Calculations on a F_O center (site 3 of 5) in SrBiVO5 in P-1 (1 of 20 replaced) with DFT-PBEsol yield a total spin magnetic moment of the cell of 1 μ_B and a maximum local spin moment of 0.233 μ_B.